{"compound": "a-InGaZnO4 at a low density of 5.24 g/cm³", "system": "hydroxyl's O at interstitial H (charge +1)", "method": "r²SCAN with a full core hole", "remark": "such values missed their lab check; a learned potential made the glass; some sites aren't minima in HSE06; some sites include a lasting rearrangement of the glass", "average O K-edge NEXAFS onset energy (3 sites each bonded to 1 In and 1 Ga, 0.25 Mb cross-section criterion, 1 eV broadening, aligned using the experimental ZnO peak) [eV]": 533.39, "average O K-edge NEXAFS onset energy (3 sites each bonded to 1 In and 2 Zn, 0.25 Mb cross-section criterion, 1 eV broadening, aligned using the experimental ZnO peak) [eV]": 533.57, "site-averaged O K-edge XANES centroid (16 sites, range 528–548 eV, broadening 1 eV, aligned to the experimental ZnO peak) [eV]": 539.29, "normalized first moment of the O K-edge XAS over 528–548 eV (1 eV broadening, energy axis aligned to the experimental ZnO peak, lowest of 16 sites) [eV]": 538.93, "maximum over 16 sites of the intensity-weighted mean energy of the O K-edge absorption in the 528–548 eV range, with 1 eV broadening and calibration to the measured ZnO peak [eV]": 539.75, "1-standard-deviation spread in the center of gravity of the O K-edge absorption spectrum over 16 sites [eV]": 0.25}